Simulation summary

amorphous Si3N4 with 4.3 NH2 and 4.3 NH per nm², reaction NH2* + ethanedithiol → C2H5S2* + NH3 (ethanedithiol = 1,2-ethanedithiol), 1.16 nm² cell; HSE06-D3(BJ)//r2SCAN+rVV10 (remark: not checked against measurements; its edge-sharing tetrahedra may be unusually reactive; one patch of a glass that a learned potential made; the slab has a lower form); final-state energy with products adsorbed, relative to reactants at infinite separation: -0.91 eV; reaction energy for desorption of the gaseous product: 0.54 eV
clean (111) facet of Pt, reaction Ru(tmm)(CO)3 → Ru(tmm)(CO)2* + CO* (Ru(tmm)(CO)3 = tricarbonyl(trimethylenemethane)ruthenium) at a full inhibitor layer of aniline (bound by aniline → aniline*; 1.8 per nm²), in-plane cell area 1.67 nm², pressure of the gas 10 Pa; transition-state theory on rev-vdW-DF2//r2SCAN+rVV10 (remark: not checked against measurements; from a constrained structure, not a true saddle; the inhibitors move aside, over an unknown barrier; the top may be a constrained point on the way into the layer; with estimated vibrations); Arrhenius parameter Ea for the rate constant from the adsorbed state at 250 °C: 0.64 eV; decadic logarithm of the reverse reaction rate constant, k in s⁻¹, at 250 °C: -7.9; log10 of the probability of reaction per gas-surface collision at 250 °C: -7.3
α-cristobalite SiO2(101) with a surface Si-H density of 4.9 nm⁻², reaction Si-H* + Hf(NEtMe)4 → Si-Hf(NEtMe)3* + HNEtMe (Hf(NEtMe)4 = tetrakis(ethylmethylamido)hafnium), in-plane cell area 1.63 nm², pressure of the gas 10 Pa; transition-state theory on ωB97M-V//r2SCAN+rVV10 (remark: r2SCAN+rVV10 missed its lab check on sticking probabilities; with estimated vibrations); log10 of the net turnover frequency in s⁻¹ at 150 °C, neglecting competing reactions: -14.5; log10 of the net turnover frequency in s⁻¹ at 250 °C, neglecting competing reactions: -12.9; log10 of the net turnover frequency in s⁻¹ at 350 °C, neglecting competing reactions: -11.8; log10 of the net turnover frequency in s⁻¹ at 450 °C, neglecting competing reactions: -11.0
bare Cu(111), SiH3(NSi2H6) adsorbed on a full inhibitor layer of aniline (bound by aniline → C6H6N* + ½ H2; 5.4 per nm²), less one molecule per cell,, 1.48 nm² cell, gas at 10 Pa; transition-state theory on r2SCAN+rVV10 (remark: not checked against measurements; with estimated vibrations); log₁₀ of the equilibrium fractional surface coverage of the undissociated molecule at 250 °C, reactions excluded: -9.7
clean (110) facet of W, HfCl4 adsorbed on a full inhibitor layer of phenylphosphonic acid (bound by PhPO3H2 → PC6H6O3* + ½ H2; 2.0 per nm²), less one molecule per cell,, A = 1.48 nm² per cell; transition-state theory on rev-vdW-DF2//r2SCAN+rVV10 (remark: not checked against measurements; with estimated vibrations); Arrhenius activation energy of molecular desorption at 250 °C: 2.67 eV; log10 of the first-order rate constant for molecular desorption in s⁻¹ at 150 °C: -13.5; log10 of the first-order rate constant for molecular desorption in s⁻¹ at 250 °C: -7.4; log10 of the first-order rate constant for molecular desorption in s⁻¹ at 350 °C: -3.3
non-crystalline Al2O3 with 7.2 surface OH groups per square nanometer, reaction O-[C4H12NSi]* + Mo(NtBu)2(NMe2)2 → O-Mo(NtBu)2(NMe2)* + [C4H12NSi]NMe2 (Mo(NtBu)2(NMe2)2 = bis(tert-butylimido)bis(dimethylamido)molybdenum) at a full inhibitor layer of bis(dimethylamino)dimethylsilane (bound by SiMe2(NMe2)2 + H* → SiC4H12N* + C2H7N; 1.8 per nm²), less one molecule per cell,, in-plane cell area 1.11 nm², pressure of the gas 10 Pa; transition-state theory on HSE06-D3(BJ)//r2SCAN+rVV10 (remark: not checked against measurements; an unconfirmed saddle; crowded by its periodic images; one patch of a glass that a learned potential made; other bonds change too; the slab has a lower form; with estimated vibrations); log10 of the surface reaction rate constant relative to the adsorbed state, k in s⁻¹, T = 250 °C: -7.9
clean (0001) facet of Co, bis(ethylcyclopentadienyl)ruthenium adsorbed on a full inhibitor layer of butylphosphonic acid (bound by BuPO3H2 → PC4H10O3* + ½ H2; 5.4 per nm²), A = 1.47 nm² per cell; r2SCAN+rVV10 (remark: not checked against measurements); ΔE_ads for the molecularly adsorbed state (negative = stable): -0.49 eV
amorphous WO3 with 4.1 OH per nm² (a model of tungsten's native oxide), carrying the product of O-H* + Ru(dmbd)(CO)3 → O-Ru(CO)3(dmbd·H)*, reaction Ru(CO)3(dmbd·H)* + H2 → Ru(CO)2(dmbd·H)(H2)* + CO, in-plane cell area 1.46 nm², pressure of the gas 10 Pa; transition-state theory on optB88-vdW//r2SCAN+rVV10 (remark: not checked against measurements; one patch of a glass that a learned potential made; with estimated vibrations); Arrhenius activation energy of the gaseous product's desorption step, 250 °C: 0.24 eV; common logarithm of k_des in s⁻¹ for the volatile product at 250 °C: 11.0
HfO2 (amorphous, bare surface), reaction [C6H5N]H* + Ru(EtCp)2 → [C6H5N]Ru(EtCp)* + EtCpH (Ru(EtCp)2 = bis(ethylcyclopentadienyl)ruthenium) at a full inhibitor layer of aniline (bound by aniline → C6H6N* + H*; 1.7 per nm²), A = 1.19 nm² per cell; r2SCAN+rVV10 (remark: one patch of a glass that a learned potential made); transition-state H–C distance (reacting atoms): 1.36 angstrom; transition-state Ru–N distance (reacting atoms): 2.17 angstrom; transition-state N–H distance (reacting atoms): 1.41 angstrom; d(Ru–C)_TS, shortest of 5 reacting pairs: 2.28 angstrom; largest of 5 reacting Ru–C interatomic distances at the saddle point: 3.52 angstrom
(110) face of silicon in which every outermost atom carries one hydrogen atom, reaction Si-H* + Hf(NEtMe)4 → Si-NEtMe* + HfH(NEtMe)3 (Hf(NEtMe)4 = tetrakis(ethylmethylamido)hafnium), in-plane cell area 1.25 nm², pressure of the gas 10 Pa; transition-state theory on HSE06-D3(BJ)//r2SCAN+rVV10 (remark: r2SCAN+rVV10 missed its lab check on sticking probabilities; crowded by its periodic images; from a constrained structure, not a true saddle; with estimated vibrations); log10 of the net turnover frequency in s⁻¹ at 150 °C, neglecting competing reactions: -9.5; log10 of the net turnover frequency in s⁻¹ at 250 °C, neglecting competing reactions: -8.2; log10 of the net turnover frequency in s⁻¹ at 350 °C, neglecting competing reactions: -7.4; log10 of the net turnover frequency in s⁻¹ at 450 °C, neglecting competing reactions: -6.7
bare TiSi2(001) in the C54 phase, reaction C4H9S* + H2O → BuSH + OH* at a full inhibitor layer of butanethiol (bound by BuSH → C4H9S* + H*; 5.1 per nm²), in-plane cell area 1.57 nm², pressure of the gas 10 Pa; transition-state theory on rev-vdW-DF2//r2SCAN+rVV10 (remark: r2SCAN+rVV10 missed its lab check on layers' densities and losses; the slab has a lower form); Arrhenius activation energy of the gaseous product's desorption step, 250 °C: 0.69 eV; common logarithm of k_des in s⁻¹ for the volatile product at 250 °C: 12.0
clean (0001) facet of Ru, reaction Ru(acac)3 → C15H20O6Ru* + H* (by C-H scission; Ru(acac)3 = tris(acetylacetonato)ruthenium) at a full inhibitor layer of (dimethylamino)trimethylsilane (bound by SiMe3(NMe2) → SiC5H14N* + ½ H2; 1.9 per nm²), A = 1.57 nm² per cell; r2SCAN+rVV10 (remark: an unconfirmed saddle; the inhibitors move aside, over an unknown barrier); q_Bader of the reacting Ru atom at the transition state: 0.07 e; q_Bader of the reacting C atom at the transition state: -0.19 e; q_Bader of the reacting H atom at the transition state: -0.07 e
hydroxylated monoclinic ZrO2(-111), with 4.5 bridging OH per nm², carrying the product of Mo(PhEt)2 → Mo(PhEt)* + PhEt, H2 adsorbed, A = 1.33 nm² per cell; r2SCAN+rVV10 (remark: the precursor's own reaction is doubtful); supercell dipole moment change due to adsorption, positive when the positive end points to the vacuum: -0.03 e Å; adsorption-energy ZPE correction: 0.10 eV; molar entropy of adsorption (harmonic) at 250 °C and 1 bar: -94 J/(mol K)
disordered RuO2 layer on Ru(0001), with 3.8 OH per nm² (a model of ruthenium's native oxide), reaction O-H* + HfCp2Cl2 → O-Hf(C5H5)2Cl* + HCl (HfCp2Cl2 = dichlorobis(cyclopentadienyl)hafnium), in-plane cell area 1.57 nm², pressure of the gas 10 Pa; transition-state theory on r2SCAN+rVV10 (remark: not checked against measurements; one patch of a glass that a learned potential made); Arrhenius activation energy of the gaseous product's desorption step, 250 °C: 0.49 eV; log10(ν_des / s⁻¹) of the gaseous product at 250 °C: 15.2; common logarithm of k_des in s⁻¹ for the volatile product at 250 °C: 10.4
clean (111) facet of Ir, reaction Ru(EtCp)2 → Ru(EtCp)* + EtCp* (Ru(EtCp)2 = bis(ethylcyclopentadienyl)ruthenium), A = 1.02 nm² per cell; rev-vdW-DF2//r2SCAN+rVV10 (remark: r2SCAN+rVV10 missed its lab check on barriers; a higher saddle may lie on the way; crowded by its periodic images; the adsorbed molecule has a nearly broken bond); activation barrier relative to the adsorbed state: 0.54 eV
pristine cubic TaN(100), distorted, reaction butanal → C4H7O* + H* (by C-H scission, with the H going to the surface's N), in-plane cell area 1.54 nm², pressure of the gas 10 Pa; transition-state theory on rev-vdW-DF2//r2SCAN+rVV10 (remark: this method missed its lab check on sticking probabilities; a bond of the adsorbed molecule is much longer than in the gas; its electronic state is in doubt; the ideal slab's distortion is peculiar to this cell); log10 of the surface reaction rate constant relative to the adsorbed state, k in s⁻¹, T = 250 °C: 2.0